Calculated properties

formula; symmetry; system; theory; remark; result
GaAl3As2SbP; Pm; -; DFT-r2SCAN; doubtful; reciprocal of the direction-averaged inverse hole effective mass 0.349 m_0
Al4PAs2Sb; I-42m; -; SG4; -; reciprocal of the direction-averaged inverse hole effective mass 0.266 m_0
LiAgPbMnCl6; R3; -; DFT-r2SCAN; -; "reciprocal of the direction-averaged inverse hole effective mass 1.039 m_0; modulus of rigidity (Hill average) 10.53 GPa; E_Hill 28.15 GPa; largest on-site spin moment 4.566 μ_B; alloy formation enthalpy from the R-3 parent compounds Ag2PbMnCl6 and Li2PbMnCl6 2.571 meV atom⁻¹; ν_H 0.337"
CsTiO6I; P312; -; r2SCAN+D3(BJ); doubtful; reciprocal of the direction-averaged inverse hole effective mass 1.960 m_0
Ca3Ag2F8; P2/m; -; DFT-PBEsol; doubtful; reciprocal of the direction-averaged inverse hole effective mass 8.322 m_0
CdGa4P4Se; Cm; -; DFT-r2SCAN; -; reciprocal of the direction-averaged inverse hole effective mass 0.259 m_0
strontium zincate; Cmcm; -; DFT-PBEsol; doubtful; reciprocal of the direction-averaged inverse hole effective mass 1.084 m_0
Mo2STe3; Pmn21; 2D form, 2 layers thick; rev-vdW-DF2; -; reciprocal of the direction-averaged inverse hole effective mass 1.579 m_0
Al2MnWO8; Cmmm; -; AM05; doubtful: the gap is so narrow that the bands may be inverted; reciprocal of the direction-averaged inverse hole effective mass 1.743 m_0
hafnium trisulphide; P21/m; -; rev-vdW-DF2; -; "reciprocal of the direction-averaged inverse hole effective mass 0.663 m_0; modulus of rigidity (Hill average) 27.13 GPa; E_Hill 67.49 GPa; ν_H 0.244"
NaAg2AsO4; I-42m; -; DFT-r2SCAN; doubtful; reciprocal of the direction-averaged inverse hole effective mass 3.304 m_0
VGeO4; I41md; -; optB88-vdW+U; -; "reciprocal of the direction-averaged inverse hole effective mass 1.511 m_0; largest on-site spin moment 1.027 μ_B"
Ba2SrCaTe4; P2/m; -; DFT-PBEsol; -; "reciprocal of the direction-averaged inverse hole effective mass 0.332 m_0; modulus of rigidity (Hill average) 19.92 GPa; E_Hill 50.16 GPa; ν_H 0.259; polycrystalline P-wave velocity 3.495 km s⁻¹; S-wave velocity of the polycrystalline material 1.992 km s⁻¹"
barium aluminum sulfide; P4/nbm; -; r2SCAN+SOC; -; reciprocal of the direction-averaged inverse hole effective mass 0.955 m_0
lithium silicofluoride; P321; -; DFT-HSE06; doubtful; reciprocal of the direction-averaged inverse hole effective mass 4.612 m_0
CuSO4; P21/m; sheet, 1 layer; r2SCAN+D4; "not the ground state; doubtful"; reciprocal of the direction-averaged inverse hole effective mass 3.504 m_0
CsSnFBr2; P21/m; -; DFT-r2SCAN; doubtful; reciprocal of the direction-averaged inverse hole effective mass 1.136 m_0
Li2TlAsSe2S2; Fmm2; -; DFT-PBEsol; -; "reciprocal of the direction-averaged inverse hole effective mass 0.444 m_0; modulus of rigidity (Hill average) 12.70 GPa; E_Hill 33.01 GPa; maximum zone-centre vibrational frequency of the computational cell 389.2 cm-1; alloy formation enthalpy from the I-42m parent compounds Li2TlAsS4 and Li2TlAsSe4 1.981 meV atom⁻¹; ν_H 0.299"
Cs2ThI6; P-3m1; -; DFT-r2SCAN; doubtful; reciprocal of the direction-averaged inverse hole effective mass 1.116 m_0
LiBa2AgP2; P-6m2; -; r2SCAN+D3(BJ)-ATM+SOC; -; reciprocal of the direction-averaged inverse hole effective mass 0.191 m_0
MoWS2Se2; P2/m; -; GLLB-SC; -; reciprocal of the direction-averaged inverse hole effective mass 0.939 m_0
Na2PtTe2; Cmc21; -; DFT-PBEsol; -; "reciprocal of the direction-averaged inverse hole effective mass 0.884 m_0; modulus of rigidity (Hill average) 8.93 GPa; E_Hill 24.08 GPa; ν_H 0.348; polycrystalline P-wave velocity 2.497 km s⁻¹"
Ba2AlSiP; P21/m; -; r2SCAN+D3(BJ); -; reciprocal of the direction-averaged inverse hole effective mass 0.306 m_0
CaPbBi2As2O12; C2; -; MS-PBEl; -; reciprocal of the direction-averaged inverse hole effective mass 0.823 m_0
RbNa2H3; Immm; -; SOGGA; -; reciprocal of the direction-averaged inverse hole effective mass 1.710 m_0
InGaF6; R-3; -; DFT-r2SCAN; doubtful; reciprocal of the direction-averaged inverse hole effective mass 3.190 m_0
BaSrBiCl; Cm; -; rMS-RPBEl; -; reciprocal of the direction-averaged inverse hole effective mass 0.493 m_0
YScN2; C2/m; -; DFT-r2SCAN; -; reciprocal of the direction-averaged inverse hole effective mass 0.373 m_0
YAgSe2; P-3m1; -; DFT-PBEsol; -; reciprocal of the direction-averaged inverse hole effective mass 0.279 m_0
lithium rubidium molybdate; P63; -; DFT-HSE06; doubtful; reciprocal of the direction-averaged inverse hole effective mass 4.864 m_0
Cd5SeS2Te2; Cm; -; TPSS; -; reciprocal of the direction-averaged inverse hole effective mass 0.439 m_0
BaMo2F8; Immm; -; DFT-PBEsol; "not the ground state; doubtful"; reciprocal of the direction-averaged inverse hole effective mass 2.641 m_0